Calculations on a (001)-oriented anatase TiO₂/GeO₂ superlattice (2 and 2 cation planes in turn, stress-free, space group P21/m, the ideal anatase cell's axes a ≤ b) with GGA-PBEsol (remark: the same calculation in r2SCAN+rVV10 missed its lab check) yield a soft-mode frequency along the a axis of 282 1/cm, a wavenumber of the soft transverse optical phonon polarised along b of 293 1/cm, a soft-mode frequency along the c axis of 450 1/cm, a soft-mode fraction of the ionic dielectric constant along a of 0.39, a soft-mode fraction of the ionic dielectric constant along b of 0.56 and a relative contribution of the soft mode to the lattice dielectric constant along c of 0.98.

With r2SCAN-D4//ωB97X-D3(BJ), we obtain for gaseous NiO(OH) (name: hydroxooxonickel) (remark: not checked against measurements; a ground state's spin is unsure) an adiabatic ionization energy of 10.36 eV.

With HSE06 on r2SCAN geometries, we obtain for an O atom (bonded to 2 In, 1 Ga and 1 Zn; 3.57 Å from the defect) at an O vacancy holding two H (charge 0; as two H on metals; the missing O was bonded to 3 In; nearest metals In at 2.0 Å, In at 2.2 Å, In at 2.5 Å, Zn at 2.6 Å and In at 3.6 Å) in amorphous In-Ga-Zn oxide (In:Ga:Zn = 3:1:1) (remark: such values missed their lab check; a learned potential made the glass) a ¹⁷O QCC (C_Q) of 3.12 MHz.

Calculations on the gas-phase reaction SiMe3(OMe) → SiHMe3 + HCHO with ωB97M-V//PBE0-D3(BJ) (remark: not checked against measurements) yield a ΔH‡ (298 K), one step of 311.8 kJ mol⁻¹, a one-step activation free energy at 298 K and 1 bar of 316 kJ mol⁻¹, a one-step activation free energy at 500 K and 1 bar of 318 kJ mol⁻¹ and a one-step activation free energy at 700 K and 1 bar of 321 kJ mol⁻¹.

With GGA-PBEsol, we obtain for wurtzite AlN co-doped with Mg on 4.17% of cation sites and O on 4.17% of anion sites (stress-free, one quasi-random Al46Mg2N46O2 cell, uniform polarization reversal through the layered hexagonal structure) (remark: not checked against measurements) a switching barrier E_b of 171.4 meV per formula unit and a relative energy of the reversed state (initial state = 0, dopants not redistributed) of -0.1 meV per formula unit.

With r2SCAN+rVV10, we obtain for the band of the antisymmetric C-H stretch of CH3 bonded to Al (4 modes per cell) at the reacting site after the step Si-H* + AlMe3 → Si-AlMe2* + CH4 on H-terminated Si(100)-(2×1) (one H per dimer atom) (1.2 nm² cell) (remark: the product may have lower forms) a harmonic freq. (intensity-weighted avg.) of 3080 1/cm, a Morse estimate of the anharmonic vibrational wave number of 2951 1/cm and a harmonic wavenumber with deuterium substituted for hydrogen of 2276 1/cm.

With r2SCAN on r2SCAN+rVV10 geometries, we obtain for Mg_Al at the 180° domain wall parallel to (213̄0) in hexagonal wurtzite AlN (an IDB* with a kink every 2½ cells, whose step moves those kinks, at -2% biaxial strain across the polar axis, charge -1, one defect per 81 Å² of wall) (remark: not checked against measurements; uncorrected for its images' field, which can attract the wall) a defect energy offset between the two domains, magnitude of 0.000 eV.

With harmonic transition-state theory on RPBE//rev-vdW-DF2, we obtain for the surface reaction SiO(ads) → O(ads) + Si(ads) on Al/Ir-terminated IrAl(110) (remark: a pose that displaces a surface atom is lower; only an estimate, as no saddle converged) a log10(k_1/s⁻¹), forward step, T = 200 °C of 3.7, a log10(k_1/s⁻¹), forward step, T = 300 °C of 5.2 and a log10(k_1/s⁻¹), forward step, T = 400 °C of 6.2.